DFT results

compound; symmetry; system; theory; density of states within about 0.2 eV of the Fermi level [states/eV per atom]
tetragonal RhCuAl4; P4/mmm; under 9 GPa pressure; GGA-PBE; 0.433